First-principles data

| crystal | space group | method | result |
|---|---|---|---|
| orthorhombic Pb3TiZr2O9 | Cmmm | r2SCAN | length of lattice vector a 5.801 Å; unit-cell edge length b 17.49 Å; cell length c 4.073 Å; volumetric mass density 8.005 g/cm3; avg. NN distance rNN 2.117 Å; d_min(O–first shell) 1.947 Å |
| NaH | Fm-3m | GW (G0W0 from PBE) | calculated smallest valence-to-conduction band gap at the same k-point 6.981 eV |